{"compound": "Hf0.5Zr0.5O2 (orthorhombic, (100) orientation) on SiO2 (amorphous)", "system": "O atom (bonded to 1 H at 0.98 Å, 1 Si at 1.82 Å and 1 Hf at 2.20 Å; bonded to the added H; 0.6 Å into the amorphous SiO2 from the interface) at an O vacancy with added H (charge +3; 1.4 Å into the amorphous SiO2 from the interface) in a stack", "method": "hybrid DFT (HSE06)", "remark": "one small model of the interface; the alloy is an ordered stand-in; includes a wider rearrangement of the stack; atoms move off their sites; the passivant doesn't stay bonded at the defect", "ground-state O partial charge from intrinsic atomic orbitals [e]": -0.78}
{"compound": "cubic InP", "space_group": "F-43m, cubic", "system": "vacancy–Sn complex (VP–SnIn), charge +1, spin 1/2, about Cs symmetry, nucleus: In with 4 P at 2.55 to 2.57 Å, 7.27 Å from the atom with the most spin, mean of 2 alike", "method": "r2SCAN on HSE06 geometries", "remark": "this charge is never the stable one", "N↑ − N↓ in the atom's Voronoi cell [electrons]": 0.012}
{"compound": "a-In-Ga-O (cation ratio In:Ga = 1:2)", "system": "Ga atom (bonded to 4 O; 3.14 Å from the defect) at interstitial H (charge -1; as H on metal; nearest metals Ga at 1.6 Å, Ga at 1.8 Å, Ga at 2.9 Å, Ga at 3.1 Å and In at 3.2 Å)", "method": "LAK on r2SCAN geometries", "remark": "such values missed their lab check; a learned potential made the glass; usually not the lowest form at this charge; includes a lasting rearrangement of the glass", "quadrupole interaction constant C_Q of the ⁷¹Ga nucleus [MHz]": 11.2}
{"compound": "Si(100)-(2×1), with one H on each dimer atom", "system": "band of the bend of CH bonded to two C and Hf (mixed with the C-C stretch of CH bonded to two C and Hf; the 2nd highest in wavenumber of 6 such; 3 modes per cell) at the reacting site after the step Si-H* + Hf(MeCp)2Me(OMe) → Si-Hf(MeCp)2(OMe)* + CH4, 1.2 nm² cell", "method": "DFT-PBEsol", "remark": "not checked against measurements; the product may have lower forms; rough, from few k-points", "IR band intensity per simulation cell (sum over both field directions parallel to the surface) [km/mol]": 7.8}
{"compound": "amorphous In-Ga-Zn oxide (In:Ga:Zn = 2:1:2)", "system": "O atom (bonded to 3 In and 1 Zn; 3.07 Å from the defect) at interstitial H (charge -1; as a hydroxyl; nearest metals In at 2.6 Å, Zn at 2.6 Å, Zn at 2.6 Å, In at 2.7 Å and In at 2.8 Å)", "method": "DFT (r2SCAN)", "remark": "such values missed their lab check; a learned potential made the glass; it may ionize in a larger cell; metals trap two of the electrons, and in HSE06 such forms are almost never as stable as charge +1", "¹⁷O quadrupolar coupling constant C_Q [MHz]": -2.63, "electric-field-gradient (EFG) asymmetry η": 0.14}
{"compound": "zincblende ZnTe", "system": "C at the Te position (CTe), N_defect = 1e20 cm^-3, charge state -2, free-carrier scattering omitted", "method": "PBEsol (partly with r2SCAN force constants) + T-matrix and Boltzmann transport", "remark": "the same calculation in r2SCAN missed its lab check on dopants that give free carriers", "lattice thermal conductivity at 300 K with defect scattering from the mass difference only [W/(m·K)]": 17.0}
{"compound": "C at the Σ11 (332)[1-10] symmetric tilt grain boundary in bcc W", "system": "1.06 solute atoms per nm²", "method": "DFT-PBEsol", "remark": "the same calculation in r2SCAN missed its lab check", "E_seg at the most stable site (reference: most stable site in bulk W, negative = bound) [eV]": -2.77}
{"compound": "Ag transport along the Σ9 (221) symmetric [1-10]-tilt grain boundary in face-centered cubic Rh", "method": "DFT (r2SCAN)", "remark": "this method missed its lab check", "Ea along [1-10], with any defect formation energy included [eV]": 2.18, "Ea along [11-4], with any defect formation energy included [eV]": 2.47, "change in diffusion activation energy from bulk to boundary (direction of lowest activation energy) [eV]": -1.28, "minimum Qgb plus segregation energy, relative to lattice diffusion [eV]": -1.62}
{"compound": "TS for Sn-O bond breaking by H2O in the SnF3-OSn(OH)3 cluster model of SnO2, in water", "system": "3 further explicit waters, in pure water, hydrolysis; at this point: Sn-O breaks", "method": "B3LYP-D4/C-PCM", "tin–oxygen separation along the bond to the leaving group [Å]": 3.239, "absolute value of the imaginary frequency [1/cm]": 62}
{"compound": "baddeleyite (ZrO2)", "system": "F at the O position (FO), O_3c site, defect charge +1, N_def = 1×10²⁰ cm⁻³, scattering by carriers omitted", "method": "HSE06 (partly with r2SCAN force constants) + T-matrix and Boltzmann transport", "remark": "the same calculation in r2SCAN missed its lab check on dopants that give free carriers; the host's anharmonic force constants fit less well than usual", "mean phonon-defect scattering rate at 2 THz (mass perturbation only) [ns⁻¹]": 0.0020, "mean phonon-defect scattering rate at 3 THz (mass perturbation only) [ns⁻¹]": 0.017, "mean phonon-defect scattering rate at 4 THz (mass perturbation only) [ns⁻¹]": 0.32}
{"compound": "corundum (Al2O3)", "system": "Sc at the Al position (ScAl), total magnetization (μB): 0 for q = 0, 1 for q = -1", "method": "HISS", "remark": "such values missed their lab check", "0 K emission peak width (FWHM) for capture of a VBM hole by the -1 charge state [eV]": 0.77}
{"compound": "N adatom on freestanding monolayer 1T-SnSe2", "method": "hybrid DFT (HSE06)", "remark": "the same atoms are lower as another defect; such sites, shapes and spins missed their lab check", "spin magnetic moment per supercell, charge state +2 [μB]": 1, "nearest-neighbor N–Se distance in charge state +2 [Å]": 1.81, "elevation of the nitrogen atom above the sheet's outer plane of atoms with charge +2 [Å]": 1.00, "net Bader charge of N in the +2 charge state [e]": -0.87, "spin magnetic moment per supercell, charge state +1 [μB]": 0.0, "nearest-neighbor N–Se distance in charge state +1 [Å]": 1.67}
{"compound": "a-InGaZnO4 with 6.9 surface OH sites per nm²", "system": "loss peak (mostly the O-H stretch of OH bonded to Ga and In) in the infrared difference spectrum (after less before, reacting groups only, field normal to the surface, 20 cm-1 line width) of the step O-H* + O-AlMe2* → (O)2AlMe* + CH4 (earlier: AlMe3 monomer binds at O-H and loses Me as CH4), supercell cross-section 1.2 nm²", "method": "r2SCAN+rVV10", "remark": "such values missed their lab check in r2SCAN+rVV10; one small patch, and a learned potential made the glass; noisy force constants; the product may have lower forms", "harm. freq. [1/cm]": 3806}
{"compound": "CHNH* → CNH* + H* on θ-CuAl2(101) (Al/Cu-terminated)", "method": "rev-vdW-DF2", "remark": "this method missed its lab check", "ETS − EIS, with the adsorbed reactant as initial state [eV]": 1.65}
{"compound": "the aqueous cleavage of the Si-P bond of Si(OH)3-PH2 (a cluster model of phosphorus-doped silicon) by water", "system": "3 further explicit waters, in pure water, associative path", "method": "ωB97M-V/C-PCM//B3LYP-D4", "remark": "this method missed its lab check", "ΔGPC relative to isolated reactants (T = 25 °C) [kJ/mol]": -76.3}
{"compound": "Ta5N6", "space_group": "P63/mcm, hexagonal", "method": "DFT (r2SCAN)", "ΔHf [eV per atom]": -1.3}